First-principles data

Compound & Case & Theory & Remark & Result \\
\hline
oxygen vacancy near the a-SiO$_{2}$/β-Ga$_{2}$O$_{3}$(-201) interface & 5.1 Å into the amorphous SiO2 from interface 1, total charge +1, reaction: Si-H-Si → Si-Si + H on a nearby anion & r²SCAN + harmonic transition-state theory & one path at one site in one model; only H's modes are counted; no tunnelling; not checked against measurements & forward H/D kinetic isotope effect at 125 °C 2.0; forward H/D kinetic isotope effect at 400 °C 1.6 \\
O vacancy in the vicinity of the a-SiO$_{2}$/a-La$_{2}$O$_{3}$ interface & 1.2 Å into the amorphous SiO2 from interface 1, total charge +1, reaction: Si-H-Si → Si-Si + H on a nearby anion & r²SCAN + harmonic transition-state theory & one path at one site in one model; an end point may not be fully relaxed; only H's modes are counted; no tunnelling; not checked against measurements & forward H/D kinetic isotope effect at 125 °C 1.8; forward H/D kinetic isotope effect at 400 °C 1.5 \\
missing O atom near the interface of a HfSiO$_{4}$ film on Si(001) & 2.7 Å into the amorphous HfSiO4 from interface 1, the upper (001) face of Si against HfSiO4, total charge +1, reaction: H in the O vacancy → the vacancy + H on a nearby anion & r²SCAN + harmonic transition-state theory & one path at one site in one model; only H's modes are counted; no tunnelling; not checked against measurements & forward H/D kinetic isotope effect at 125 °C 0.8; forward H/D kinetic isotope effect at 400 °C 1.0 \\
silicon dangling bond with three oxygen back bonds near the interface between SiO$_{2}$ and Si(001) (model 3) & 3.6 Å into the amorphous SiO2 from interface 2, total charge 0, reaction: Si-H + H2O → Si-OH + H2 & r²SCAN + harmonic transition-state theory & one path at one site in one model; only H's modes are counted; no tunnelling; not checked against measurements & forward H/D kinetic isotope effect at 125 °C 4.2; forward H/D kinetic isotope effect at 400 °C 2.6; k$_{r}$,H/k$_{r}$,D at 125 °C 1.5; k$_{r}$,H/k$_{r}$,D at 400 °C 1.8 \\